Within r2SCAN, Fe3Zn [R-3m] (spins ferromagnetic) is found to have a computed VBM–CBM gap of 0.00 eV.
FeRh2Al3 [P4/mmm] (+5.4% shear strain between [100] and [001]) was studied in HSE06, where its computed VBM–CBM gap equals 0.00 eV.